Computed values

Calculations on the (100) surface of WRh3 (space group I4/mmm) (3.8 Å film) with r2SCAN meta-GGA yield a mean distance to the nearest neighbour of 2.523 Å, a distance between the film's outermost nuclei of 3.010 Å and a shortest distance between two atoms of 2.466 Å.
With DFT-LDA, we obtain for a neutral Sb monovacancy (V<sub>Sb</sub>) (site 1 of 5) in Bi<sub>5</sub>Sb<sub>7</sub> (space group Cm, no. 8) (in the bismuth-rich limit, using a cell of 36 atoms) (remark: doubtful) a formation energy of 1.61 eV.
With SCAN+rVV10, we obtain for a substitutional Nb impurity at the Mo site (Nb<sub>Mo</sub>) in TaMoAs<sub>2</sub> (space group P-3m1, no. 164) (on 1 of 9 sublattice sites) a density of states within about 0.4 eV of the Fermi level of 0.406 states/eV per atom.
Calculations on Hf<sub>3</sub>Zr<sub>3</sub>ZnBi<sub>2</sub> (space group P31m, no. 157) with r2SCAN meta-GGA yield a lattice constant a of 7.702 Å and a lattice constant c of 3.900 Å.
With MACE-MPA-0+D3(BJ) (machine-learned potential), we obtain for a neutral S monovacancy (V<sub>S</sub>) (next to 2 Cd and 2 Pb) in PbCd<sub>5</sub>S<sub>3</sub>Se<sub>3</sub> (space group Cm, no. 8) (pure-element reservoirs, 36-atom supercell) a formation energy of 1.68 eV.
With PET-OMAD-S (machine-learned potential), we obtain for MgNb<sub>2</sub>Ir<sub>3</sub> (space group P4/mmm, no. 123) a bulk modulus of 201 GPa.
Calculations on RbKN<sub>6</sub> (space group I422, no. 97) with WC yield a mean electron effective mass of 1.16 m_e.
Calculations on Hf<sub>3</sub>Pt<sub>2</sub>NiAl<sub>3</sub> (space group P-62m, no. 189) with r2SCAN meta-GGA yield a bulk modulus of 170 GPa.
With PET-MAD-S 1.6 (machine-learned potential), we obtain for TiNb<sub>4</sub>Mo<sub>5</sub> (space group P4/mmm, no. 123) a volume of 16.7 Å³/atom.
Calculations on orthorhombic CuGeO3 (space group Pmma) with r²SCAN+D3(BJ) yield a net magnetic moment of 0.20 μB/atom.
Calculations on FeCoNi<sub>2</sub>(11-20) surface (space group P-3m1, no. 164) (slab thickness = 4.9 Å) with r²SCAN+rVV10 yield a density of states within about 0.2 eV of the Fermi level of 0.947 states/eV per atom, a spin polarisation near the Fermi level of -66.83 % and a largest spin moment on one atom of 3.281 μB.
Calculations on a substitutional Hg impurity at the In site (Hg<sub>In</sub>) (site 2 of 4) in In<sub>4</sub>AlP<sub>2</sub>As<sub>3</sub> (space group P1, no. 1) (on 1 of 12 sublattice sites) with r2SCAN meta-GGA yield a lattice constant a of 4.176 Å, a lattice constant b of 5.951 Å, a lattice constant c of 11.10 Å, a mean distance from the doped site to its 4 nearest neighbours of 2.584 Å and a change in volume per atom of -0.225 %.